PBEsol run on CaAu2In (space group Fm-3m, cubic), substitutional cadmium impurity at the gold site, sublattice concentration 1/16 finished: density of states within about 0.4 eV of the Fermi level = 0.369 states/eV per atom
HSE06 run on Sr2CaPt7Al2 (space group R-3m, rhombohedral) finished: density of states within about 0.4 eV of the Fermi level = 0.276 states/eV per atom
PBEsol run on YSb7 (space group Cm, monoclinic), intermediate pair finished: density of states within about 0.4 eV of the Fermi level = 0.184 states/eV per atom, interaction energy of the pair (negative for attraction) = -0.345 eV
r2SCAN run on Y3Zn9Al2 (space group C2/m, monoclinic), neutral yttrium on the aluminum site, 28 atoms per supercell finished: density of states within about 0.4 eV of the Fermi level = 0.429 states/eV per atom
HSE06 run on LaY14Zr (space group P4/mmm, tetragonal), neutral lanthanum on the yttrium site (site 3 of 5), 32 atoms per supercell finished: density of states within about 0.4 eV of the Fermi level = 1.333 states/eV per atom
r2SCAN+SOC run on BaScO3 (space group Pm-3m, cubic), substitutional tin impurity at the scandium site, sublattice concentration 1/8 finished: density of states within about 0.4 eV of the Fermi level = 0.918 states/eV per atom
PBEsol run on tetrataenite (FeNi) finished: density of states within about 0.4 eV of the Fermi level = 0.833 states/eV per atom, shear modulus (Hill average) = 104.1 GPa, Young's modulus (Hill average) = 267.8 GPa, largest spin moment on one atom = 2.529 μB, Poisson's ratio (Hill average) = 0.286, longitudinal speed of sound in a polycrystal = 6.268 km/s; vs experiment: Fe0.5Ni0.5 (alloy, Fm-3m): ordered moment = 2.54 μB (single crystal, for Fe, 300 K, disordered, neutron scattering)
PBEsol run on TiWRu3Co3 (space group P-4m2) finished: density of states within about 0.4 eV of the Fermi level = 1.091 states/eV per atom
HSE06 run on Y5Ru2Ga (space group Fmmm, orthorhombic), substitutional indium impurity at the gallium site, sublattice concentration 1/4 finished: density of states within about 0.4 eV of the Fermi level = 0.593 states/eV per atom
HISS run on Ca2Pt3AgGe4 (space group P-4m2, tetragonal) finished: density of states within about 0.4 eV of the Fermi level = 0.332 states/eV per atom
PBEsol run on VMnNi14 (space group P4/mmm, tetragonal), neutral manganese on the nickel site (site 1 of 5), 32 atoms per supercell finished: density of states within about 0.4 eV of the Fermi level = 1.330 states/eV per atom, spin polarisation near the Fermi level = -19.04 %, net spin moment of the cell = 17.5 μB, largest spin moment on one atom = 3.021 μB
PBEsol run on Nb3TiC2Ge2 (space group P3m1, trigonal) finished: density of states within about 0.4 eV of the Fermi level = 0.467 states/eV per atom
PBEsol run on ScMn2C2 (space group Fddd, orthorhombic) finished: density of states within about 0.4 eV of the Fermi level = 0.700 states/eV per atom
HISS run on Pd2AgZn (space group Fm-3m, cubic), substitutional cobalt impurity at the palladium site, sublattice concentration 1/16 finished: density of states within about 0.4 eV of the Fermi level = 0.236 states/eV per atom, spin polarisation near the Fermi level = -8.66 %, largest spin moment on one atom = 2.758 μB
HSEsol run on Cu3Sn (space group P63/mmc, hexagonal), substitutional gold impurity at the tin site, x_Au = 16.7% finished: density of states within about 0.4 eV of the Fermi level = 0.225 states/eV per atom
HSEsol run on TaRuRh2 (space group P4/mmm), Ir substituting for Ru, 1 in 8 finished: density of states within about 0.4 eV of the Fermi level = 0.469 states/eV per atom